| compound | space group | functional | remark | CBM effective mass [mₑ] |
|---|---|---|---|---|
| CsLiSnBr$_{2}$Cl$_{4}$ | C2, No. 5 | r²SCAN | - | 1.17 |
| InAl$_{2}$Ga$_{3}$N$_{6}$ | P1, No. 1 | optB88-vdW | - | 0.21 |
| Hf$_{2}$SnPtS$_{8}$ | P3m1, No. 156 | rVV10 | - | 0.57 |
| Lu$_{3}$GaAlN$_{5}$ | I4mm, No. 107 | HSE | - | 0.20 |
| CsZn₄P₂As | P4/mmm | MGGAC | - | 0.25 |
| HgV$_{2}$O$_{6}$ | C2/m, No. 12 | MS2 | doubtful | 4.71 |
| MgGaAlS$_{2}$Te$_{2}$ | P1, No. 1 | AK13 | - | 0.75 |
| Ba$_{3}$GeSe$_{5}$ | I4/mcm, No. 140 | GGA-PBEsol | - | 0.52 |
| CdGa2SiAs4 | I-42m | r²SCAN | - | 0.06 |
| Y3ScS6 | Cm | r²SCAN+D3(BJ) | doubtful | 0.61 |
| CsNaMg2Sb2 | P4mm | r²SCAN | - | 0.19 |
| Rb2BiSbO4 | C2 | r²SCAN+D3(BJ)-ATM | - | 0.89 |
| BaCdOSe | P6$_{3}$mc, No. 186 | GGA-PBEsol | - | 0.19 |
| NaLiBe$_{2}$As$_{2}$ | P-3m1, No. 164 | GGA-PBEsol | - | 0.37 |
| AgRhS2 | P3m1 | r²SCAN | - | 0.31 |
| Al$_{4}$SeS$_{3}$Cl$_{4}$ | P1, No. 1 | r²SCAN+D3(BJ) | doubtful | 0.49 |
| Sc$_{2}$InYN$_{4}$ | Cmmm, No. 65 | TM | - | 0.30 |
| CsKS | F-43m, No. 216 | TASK | - | 0.44 |
| AgZn$_{2}$InS$_{4}$ | I-42m, No. 121 | WC | - | 0.13 |
| Ga₄TeSeS₂ | R3m, #160 | HSE06+D3(BJ) | doubtful | 0.35 |
| SrGeTe$_{2}$ | R-3m, No. 166 | HSE | - | 0.21 |
| KScTe$_{2}$ | P6$_{3}$/mmc, No. 194 | GGA-PBEsol | - | 0.59 |
| Ba$_{2}$ZrSnN$_{4}$ | I-4, No. 82 | mBJ | - | 0.65 |
| KRbGa$_{2}$F$_{6}$ | P1, No. 1 | r²SCAN | - | 1.00 |
| LuAlWO6 | P312 | AM05 | - | 1.09 |
| SrSiAs$_{2}$ | I-42d, No. 122 | AM05 | - | 0.38 |
| Hg$_{4}$S$_{3}$Se | Pmn2$_{1}$, No. 31 | TASK | - | 0.05 |
| Ga$_{2}$AlP$_{2}$As | I-4m2, No. 119 | BLYP | - | 0.13 |
| Cs$_{2}$Li$_{3}$At$_{5}$ | C2/m, No. 12 | GGA-PBEsol | - | 0.23 |
| Cu$_{2}$HgO$_{4}$ | I4$_{1}$/amd, No. 141 | GGA-PBEsol | - | 1.58 |
| Be$_{3}$Hg$_{2}$ZnS$_{6}$ | P3m1, No. 156 | MS0 | - | 0.28 |
| K$_{3}$Nb$_{2}$BiO$_{9}$ | P-3m1, No. 164 | LAK | - | 0.33 |